Simulation summary

At the transition-state theory on rev-vdW-DF2//r2SCAN+rVV10 level, the etch step (*O)2SiF2 + SF4(g) → (*O)SiF3 + *OSF3 (SF4 breaking the Si-O back bond; once the site has reacted with 1 HF) on amorphous SiO2 with a surface OH density of 4.1 nm⁻² (at the Si that starts bonded to F at 1.57, F at 1.58, O at 1.59 and O at 1.61 Å, whose 1.61 Å bond breaks, 1.45 nm² cell) (remark: r2SCAN+rVV10 missed its lab check on barriers; a higher saddle may lie on the way; a lower path may exist; one patch of a glass that a learned potential made; one site of one small amorphous model; the surface is metastable, as it has a lower form) shows a log10(r/s⁻¹) for barrier crossing per vacant site from the gas at 1 Torr and 25 °C of -1.7, a log10(r/s⁻¹) for barrier crossing per vacant site from the gas at 1 Torr and 250 °C of -0.8, a log10(r/s⁻¹) for barrier crossing per vacant site from the gas at 1 Torr and 600 °C of -0.1, a log10(k/s⁻¹) for barrier crossing from the adsorbed state at 25 °C of 0.6, a log10(k/s⁻¹) for barrier crossing from the adsorbed state at 250 °C of 5.1 and a log10(k/s⁻¹) for barrier crossing from the adsorbed state at 600 °C of 7.5.